Hf3Sn [I4/mmm, no. 139] was studied in r²SCAN, where its per-atom electron population of the occupied Hf(5d) states equals 3.1, its Hf 5d-band center vs. E_F (occupied states) equals -1.88 eV, its per-atom electron population of the occupied Sn(5s) states equals 1.2, its Sn 5s-band center vs. E_F (occupied states) equals -8.53 eV, its per-atom electron population of the occupied Sn(5p) states equals 3.0 and its Sn 5p-band center vs. E_F (occupied states) equals -3.43 eV. Within r²SCAN, Hf4Ir3Zn [I4/mmm, no. 139] is found to have a per-atom electron population of the occupied Hf(5d) states of 3.1, a Hf 5d-band center vs. E_F (occupied states) of -3.26 eV, a per-atom electron population of the occupied Ir(5d) states of 8.0, an Ir 5d-band center vs. E_F (occupied states) of -3.51 eV, a per-atom electron population of the occupied Zn(3d) states of 9.9 and a Zn 3d-band center vs. E_F (occupied states) of -7.93 eV. Within r2SCAN+U, Ag6NpCl12 [R-3, no. 148] is found to have a per-atom electron population of the occupied Ag(4d) states of 9.8, an Ag 4d-band center vs. E_F (occupied states) of -2.62 eV, a per-atom electron population of the occupied Np(6d) states of 2.1, a per-atom electron population of the occupied Np(5f) states of 3.8, a Np 5f-band center vs. E_F (occupied states) of -1.88 eV and a per-atom electron population of the occupied Cl(3p) states of 5.4. Within r²SCAN, CaPd3Sb [Imma, no. 74] is found to have a per-atom electron population of the occupied Pd(4d) states of 9.5, a Pd 4d-band center vs. E_F (occupied states) of -2.89 eV, a per-atom electron population of the occupied Sb(5s) states of 1.6, a Sb 5s-band center vs. E_F (occupied states) of -10.17 eV, a per-atom electron population of the occupied Sb(5p) states of 3.6 and a Sb 5p-band center vs. E_F (occupied states) of -3.68 eV. Within r²SCAN, ordered La2Ge0.5Si0.5 [Pmmn, no. 59] is found to have a per-atom electron population of the occupied La(5d) states of 2.2, a La 5d-band center vs. E_F (occupied states) of -1.59 eV, a per-atom electron population of the occupied La(4f) states of 0.2, a La 4f-band center vs. E_F (occupied states) of -1.17 eV, a per-atom electron population of the occupied Ge(4s) states of 1.4 and a Ge 4s-band center vs. E_F (occupied states) of -7.96 eV. Na3Sr2UO6 [C2/m, no. 12] was studied in r2SCAN+U, where its per-atom electron population of the occupied U(6d) states equals 1.7, its centroid of the occupied U 6d PDOS (E_VBM = 0) equals -3.68 eV, its per-atom electron population of the occupied U(5f) states equals 2.6, its centroid of the occupied U 5f PDOS (E_VBM = 0) equals -1.50 eV, its per-atom electron population of the occupied O(2p) states equals 5.0 and its centroid of the occupied O 2p PDOS (E_VBM = 0) equals -2.65 eV. Yb3Ga8 [Immm, no. 71] was studied in r²SCAN, where its per-atom electron population of the occupied Ga(4p) states equals 2.2 and its Ga 4p-band center vs. E_F (occupied states) equals -3.35 eV. Within r2SCAN+rVV10, CaFeP [P4/nmm, no. 129] is found to have a per-atom electron population of the occupied Fe(3d) states of 6.8, a Fe 3d-band center vs. E_F (occupied states) of -3.03 eV, a per-atom electron population of the occupied P(3p) states of 4.6 and a P 3p-band center vs. E_F (occupied states) of -3.97 eV. AgSb(PO4)2 [P-3] was studied in r²SCAN, where its per-atom electron population of the occupied P(3p) states equals 1.1, its centroid of the occupied P 3p PDOS (E_VBM = 0) equals -6.00 eV, its per-atom electron population of the occupied O(2p) states equals 5.0 and its centroid of the occupied O 2p PDOS (E_VBM = 0) equals -3.74 eV. Within r²SCAN, LiYb2F7 [Cmm2, no. 35] is found to have a per-atom electron population of the occupied Yb(5d) states of 0.9, a centroid of the occupied Yb 5d PDOS (E_VBM = 0) of -3.86 eV, a per-atom electron population of the occupied Yb(4f) states of 13, a centroid of the occupied Yb 4f PDOS (E_VBM = 0) of -1.19 eV, a per-atom electron population of the occupied F(2p) states of 5.6 and a centroid of the occupied F 2p PDOS (E_VBM = 0) of -3.21 eV. Ti6Ni5Rh [C2/m] was studied in r²SCAN, where its per-atom electron population of the occupied Ti(3d) states equals 2.9, its Ti 3d-band center vs. E_F (occupied states) equals -2.22 eV, its per-atom electron population of the occupied Ni(3d) states equals 8.8, its Ni 3d-band center vs. E_F (occupied states) equals -2.49 eV, its per-atom electron population of the occupied Rh(4d) states equals 8.3 and its Rh 4d-band center vs. E_F (occupied states) equals -3.55 eV. Within r²SCAN, rock-salt thorium nitride is found to have a per-atom electron population of the occupied Th(6d) states of 2.0, a Th 6d-band center vs. E_F (occupied states) of -2.92 eV, a per-atom electron population of the occupied Th(5f) states of 0.6, a Th 5f-band center vs. E_F (occupied states) of -2.35 eV, a per-atom electron population of the occupied N(2p) states of 3.9 and a N 2p-band center vs. E_F (occupied states) of -3.60 eV.